When a Ca5Au4Ge(110) slab (space group P4/mmm, tetragonal) (5.0 Å thick) is calculated with r²SCAN, the average nearest-neighbor distance ⟨d_NN⟩ is 2.934 Å, the extent of the slab's atomic coordinates along the surface normal is 2.816 Å and the minimum nearest-neighbour distance is 2.921 Å. When a (001) slab of bismuth oxyselenide (Bi2O2Se) (space group C2/c, monoclinic) (8.6 Å thick) is calculated with HSE, the average nearest-neighbor distance ⟨d_NN⟩ is 2.214 Å, the extent of the slab's atomic coordinates along the surface normal is 7.391 Å and the minimum nearest-neighbour distance is 2.061 Å. When a LaCuS2(100) slab (space group Pnma, orthorhombic) (7.2 Å thick) is calculated with HSE, the average nearest-neighbor distance ⟨d_NN⟩ is 2.424 Å, the extent of the slab's atomic coordinates along the surface normal is 5.668 Å and the minimum nearest-neighbour distance is 2.308 Å. We ran GGA-PBEsol on a RbUAuSe3(110) slab (space group Cmcm, orthorhombic) (7.9 Å thick) and found that its average nearest-neighbor distance ⟨d_NN⟩ is 2.699 Å, its extent of the slab's atomic coordinates along the surface normal is 6.688 Å and its minimum nearest-neighbour distance is 2.444 Å.